{"formula": "pristine Ru(10-10)", "case": "reaction MoOCl4 → MoOCl3* + Cl*, 0.92 nm² supercell, gas pressure 10 Pa", "xc": "transition-state theory on rev-vdW-DF2//r2SCAN+rVV10", "remark": "this method missed its lab check on sticking probabilities; its electronic state is in doubt; other bonds change too; r2SCAN+rVV10's magnetism here may be an artefact", "log10 of the back-reaction rate constant in s⁻¹ at 250 °C": 3.1, "log10 γ (γ = reaction probability per collision) at 250 °C": 0.0}
{"formula": "clean TiN(100) surface", "case": "reaction SiMe2(nOct)(NMe2) → SiMe2(nOct)* + NMe2* (SiMe2(nOct)(NMe2) = (dimethylamino)dimethyl(octyl)silane), surface cell area 1.78 nm²", "xc": "r2SCAN+rVV10", "remark": "this method missed its lab check on barriers; crowded by its periodic images", "reaction barrier from the adsorbed state [eV]": 1.54}
{"formula": "amorphous HfO2 with 6.7 OH per nm²", "case": "reaction O-[C4H12NSi]* + HfI4 → O-HfI3* + [C4H12NSi]I at a full inhibitor layer of bis(dimethylamino)dimethylsilane (bound by SiMe2(NMe2)2 + H* → SiC4H12N* + C2H7N; 1.7 per nm²), less one molecule per cell,, 1.19 nm² cell, gas at 10 Pa", "xc": "transition-state theory on ωB97M-V//r2SCAN+rVV10", "remark": "not checked against measurements; one patch of a glass that a learned potential made; with estimated vibrations", "common logarithm of the net per-site reaction rate in s⁻¹ at 250 °C, competition from other reactions ignored": -1.3, "common logarithm of the net per-site reaction rate in s⁻¹ at 350 °C, competition from other reactions ignored": -1.0}
{"formula": "pristine W(110)", "case": "reaction [C6H5N]H* + Ta(NtBu)(NMe2)3 → [C6H5N]Ta(NtBu)(NMe2)2* + HNMe2 (Ta(NtBu)(NMe2)3 = (tert-butylimido)tris(dimethylamido)tantalum) at a full inhibitor layer of aniline (bound by aniline → C6H6N* + ½ H2; 2.7 per nm²), less one molecule per cell,, 1.48 nm² supercell, gas pressure 10 Pa", "xc": "transition-state theory on r2SCAN+rVV10", "remark": "not checked against measurements; from a constrained structure, not a true saddle; its electronic state is in doubt; with estimated vibrations", "log10 of the prefactor of the reaction from the adsorbed state in s⁻¹ at 250 °C": 9.1, "log10 of the rate constant from the adsorbed state in s⁻¹ at 250 °C": 3.2}
{"formula": "amorphous SiO2 with 4.1 OH per nm²", "case": "reaction C4H11O2Si* + H2 → C4H12O2Si + H* at a full inhibitor layer of butyltrihydroxysilane (bound by Si(nBu)(OH)3 + H* → SiC4H11O2* + H2O; 2.8 per nm²), 1.45 nm² cell, gas at 10 Pa", "xc": "transition-state theory on rev-vdW-DF2//r2SCAN+rVV10", "remark": "r2SCAN+rVV10 missed its lab check on layers' densities and losses; one patch of a glass that a learned potential made; the slab has a lower form", "common logarithm of the net per-site reaction rate in s⁻¹ at 150 °C, competition from other reactions ignored": -27.5, "common logarithm of the net per-site reaction rate in s⁻¹ at 250 °C, competition from other reactions ignored": -21.7, "common logarithm of the net per-site reaction rate in s⁻¹ at 350 °C, competition from other reactions ignored": -17.8, "common logarithm of the net per-site reaction rate in s⁻¹ at 450 °C, competition from other reactions ignored": -14.9}
{"formula": "pristine Cu(111)", "case": "reaction [C4H9O3P]H* + HfI4 → [C4H9O3P]HfI3* + HI at a full inhibitor layer of butylphosphonic acid (bound by BuPO3H2 → PC4H10O3* + ½ H2; 5.4 per nm²), 1.48 nm² supercell, gas pressure 10 Pa", "xc": "transition-state theory on optB88-vdW//r2SCAN+rVV10", "remark": "not checked against measurements; from a constrained structure, not a true saddle; the final products' energy is unknown; with estimated vibrations", "common logarithm of the net per-site reaction rate in s⁻¹ at 150 °C, competition from other reactions ignored": -40.8, "common logarithm of the net per-site reaction rate in s⁻¹ at 250 °C, competition from other reactions ignored": -33.3, "common logarithm of the net per-site reaction rate in s⁻¹ at 350 °C, competition from other reactions ignored": -28.2}